DFT results

[MACE-MPA-0 (machine-learned potential)] BeCuAgGeS4 in I-4, on the lattice of BeCuAgGeSe4: softest optical mode frequency at q = 0 (negative if unstable) = 46.73 cm^-1
[PET-MAD-S 1.6 (machine-learned potential)] Hf2PtPd in P4/mmm (remark: doubtful: it relaxed to a cell whose proportions differ from the given one's by over 8%): softest optical mode frequency at q = 0 (negative if unstable) = -51.02 cm^-1
[HISS+SOC] CdInAlTe4 in I-4: softest optical mode frequency at q = 0 (negative if unstable) = 52.18 cm^-1
[DFT (PBEsol)] Nb4Mo in I4/m: softest optical mode frequency at q = 0 (negative if unstable) = 167.8 cm^-1, phonon contribution to the basal-plane electrical resistivity at 300 K = 15.01 μΩ·cm, phonon-limited resistivity along the c axis at 300 K = 11.95 μΩ·cm, electron-phonon coupling constant λ = 0.825, mean free path le of conduction electrons at 300 K = 4.499 nm
[r2SCAN meta-GGA] ordered Mg0.25Cd0.75Te in P3m1, under uniaxial strain of -1% in the [1-100] direction: softest optical mode frequency at q = 0 (negative if unstable) = 24.04 cm^-1
[r2SCAN meta-GGA] ordered SnS0.2Se0.2Te0.6 in Cm, fixed Ge5SSeTe3 cell: softest optical mode frequency at q = 0 (negative if unstable) = 35.04 cm^-1
[DFT-LDA] Cl in P21/c, P = 4.5 GPa: softest optical mode frequency at q = 0 (negative if unstable) = 91.15 cm^-1
[PET-OMat-S (machine-learned potential)] ordered CdSi0.5Ge0.5P0.5As1.5 in P1: softest optical mode frequency at q = 0 (negative if unstable) = 48.45 cm^-1
[PET-OMAD-S (machine-learned potential)] InHCl in I4/mmm, P = 2 GPa: softest optical mode frequency at q = 0 (negative if unstable) = 35.90 cm^-1
[HSE06 hybrid DFT] Al4NAs3 in Amm2: softest optical mode frequency at q = 0 (negative if unstable) = 64.24 cm^-1
[PET-OMAD-S (machine-learned potential)] La2Zn2PSbO2 in P4mm, uniaxial [100] strain of +3%, laterally clamped: softest optical mode frequency at q = 0 (negative if unstable) = 34.58 cm^-1
[r2SCAN meta-GGA] La2Co4Ge3As in Amm2, on the lattice of La2Co4Sb3As: softest optical mode frequency at q = 0 (negative if unstable) = 58.44 cm^-1